DFT results

| formula | symmetry | system | theory | theoretical minimum direct band gap [eV] |
|---|---|---|---|---|
| Be3CdO4 | Amm2 | on the lattice of Be3CuO4 | PBE+U | 2.475 |